Calculated properties

Formula	System	Method	Remark	Result
amorphous InGaZnO4 of low density (5.24 g/cm³)	Ga atom (bonded to 4 O; 1.92 Å from the defect) at an O vacancy (charge +2; the missing O was bonded to 1 In, 2 Ga and 1 Zn; nearest metals Ga at 1.9 Å, Ga at 2.0 Å, Zn at 2.1 Å, In at 2.5 Å and Zn at 3.7 Å)	LAK on r2SCAN geometries	such values missed their lab check; a learned potential made the glass; includes a lasting rearrangement of the glass	quadrupole coupling C_Q of ⁷¹Ga 11.8 MHz
amorphous In-Ga-Zn oxide (In:Ga:Zn = 1:2:1)	Ga atom (bonded to 6 O; 3.86 Å from the defect) at interstitial H (charge -1; as H on metal; nearest metals Zn at 1.6 Å, In at 1.9 Å, Ga at 2.8 Å, In at 2.9 Å and In at 2.9 Å)	r2SCAN	such values missed their lab check; a learned potential made the glass; usually not the lowest form at this charge	quadrupole coupling C_Q of ⁷¹Ga 13.5 MHz; field-gradient asymmetry η 0.61